Computed values

| crystal | space group | case | method | remark | result |
|---|---|---|---|---|---|
| Pt | Fm-3m | O migration by the interstitial mechanism, path: the lowest for long-range travel | GGA-PBEsol | this method missed its lab check | lowest eigenvalue of the saddle-point elastic dipole tensor relative to the orientation-averaged ground state (positive for lattice expansion) -2.8 eV; intermediate principal component of the activation elastic dipole, saddle point minus orientation-averaged ground state (positive if it expands the crystal) 2.9 eV; maximum eigenvalue of the elastic dipole difference P_saddle − ⟨Pgs⟩, with ⟨ ⟩ the average over orientations (positive = expansive) 3.7 eV |
| polar orthorhombic HfO2 (space group 29) with cation-site Y at 6.25% and compensating O vacancies on 1.56% of the O sublattice | - | stress-free, one quasi-random Hf30Y2O63 cell, uniform polarization reversal with oxygen crossing the cation planes, through Pbcm | r2SCAN+rVV10 | not checked against measurements | energy barrier for polarization reversal 164.3 meV per formula unit; relative energy of the reversed state (initial state = 0, dopants not redistributed) 3.2 meV per formula unit; ferroelectric polarization Ps along c, half of the total reversal 2P_s 67.5 μC/cm² |
| amorphous Al2O3 with 7.2 OH groups/nm² | - | surface Al atom (bonded to 4 O, and to N of the adsorbate; 1.5 Å below the adsorbate-free surface's top heavy atom) beside intact adsorbed NH, coverage 0.90 per nm² | HSE06 ΔSCF on r2SCAN+rVV10 geometries | one small patch, and a learned potential made the glass; the surface is metastable, as it has a lower form; its calibration, in a metal, may not carry over; at best metastable, as a reacted form is lower; a bond of the surface opens | aluminum 2p3/2 ionisation energy referred to the adsorbate-free surface's vacuum level after calibration against a single measured line 79.93 eV |
| Cl at 7.9 atoms per nm² sandwiched by CsCl-type IrAl(110) on either side | - | listed from the bottom up, close-packed rows parallel | r2SCAN meta-GGA | an idealized interface | net charge per unit area of the Cl from Bader analysis -4.9 e/nm² |
| free pair of neutral niobium and lanthanum atoms | - | lowest electronic state found, relative to the separate atoms | scalar-relativistic ωB97M-V | not checked against measurements | interatomic potential energy U(r) at r = 0.35 Å 8705.0 eV; interatomic potential energy U(r) at r = 0.4 Å 5986.0 eV; interatomic potential energy U(r) at r = 0.45 Å 4304.1 eV; interatomic potential energy U(r) at r = 0.5 Å 3186.4 eV; interatomic potential energy U(r) at r = 0.6 Å 1813.3 eV; interatomic potential energy U(r) at r = 0.7 Å 1046.9 eV |
| rocksalt MgO | - | indium atom occupying a magnesium lattice site (In_Mg), charge +1 | r2SCAN meta-GGA | - | In displacement from the ideal lattice site 0.00 angstrom |
| 4H-SiC | - | beryllium atom occupying a silicon lattice site (Be_Si), on the hexagonal site of Si, net spin 2 μB at charge 0 and 1 μB at charge -1 | r2SCAN meta-GGA | the spin is unsure; from an extrapolated curve; such values missed their lab check | E_rel (q = 0, from the q = -1 geometry) 0.13 eV; mean number of phonons emitted (Huang–Rhys factor) on relaxing in charge state 0 from the charge -1 geometry 2.0 |
| gas-phase dissociative ionization e⁻ + InCpMe2 → InCpMe⁺ + CH3 + 2 e⁻ | - | - | PBE0-D3(BJ)//ωB97X-D3(BJ) | not checked against measurements | thermochemical onset at 0 K 8.27 eV |